Ac2O3 (actinium oxide) [P-3m1] was studied in r²SCAN, where its Ac 6d electron count per atom (filled states) equals 1.1, its band center ε_6d − E_VBM of occupied Ac states equals -1.72 eV, its Ac 5f electron count per atom (filled states) equals 0.4, its band center ε_5f − E_VBM of occupied Ac states equals -1.14 eV, its O 2p electron count per atom (filled states) equals 4.7 and its band center ε_2p − E_VBM of occupied O states equals -1.18 eV.